{"formula": "Y(SH)S", "sg": "P21/m", "xc": "r²SCAN", "volume [Å³/atom]": 19}